Simulation summary

compound  case  functional  remark  isotropic part of the ¹⁷O hyperfine tensor [MHz]  ¹⁷O axial hyperfine parameter b with A∥ = a + 2b [MHz]  ¹⁷O quadrupolar coupling constant CQ [MHz]  EFG asymmetry parameter η  site spin magnetisation (Voronoi-cell integration) [electrons]  l = 0 projected spin population in the atom's PAW sphere [electrons]
monoclinic gallium sesquioxide  Fe_Ga center, charge +1, spin 2, on the Ga site with 6 O at a mean 2.00 Å, about C1 symmetry, nucleus: O with 2 Ga at 1.84 to 1.94 Å and 1 Fe at 1.96 Å, 1.96 Å from the atom with the most spin  hybrid DFT (HSE06)  the ground state is unsure  -20.9  -4.41  4.52  0.50  0.183  0.011